Computed values

MnTaTe₄ (space group C2/m, no. 12) by HSE06 hybrid DFT → theoretical band-gap energy 0.0 eV
HfZr2Ni4Bi2Sb2 (space group I-42m) by HSE06 hybrid DFT → theoretical band-gap energy 0.5 eV